First-principles data

Compound, Case, Method, Remark, Electron energy at the peak of the ionization cross section [eV]
gaseous BBr3, name: boron tribromide, binary-encounter-Bethe (BEB) theory on G0W0 levels//ωB97X-D3(BJ), not checked against measurements, 62
gaseous SiH3Et, name: ethylsilane, binary-encounter-Bethe (BEB) theory on G0W0 levels//ωB97X-D3(BJ), not checked against measurements, 67
gaseous Si(CH2SiMe3)Cl3, name: trichloro(trimethylsilylmethyl)silane, binary-encounter-Bethe (BEB) theory on G0W0 levels//ωB97X-D3(BJ), not checked against measurements, 68
gaseous Al(OSiH3), name: (siloxo)aluminium, binary-encounter-Bethe (BEB) theory on G0W0 levels//ωB97X-D3(BJ), not checked against measurements, 63